First-principles data

monoclinic Cl5Mn2 [Cc, monoclinic]
functional: r²SCAN+U+rVV10
volume: 23 Å³ per atom

tetragonal Cs2FeNiO4 [I-4, tetragonal]
functional: r²SCAN+U
density: 5.07 g/cm³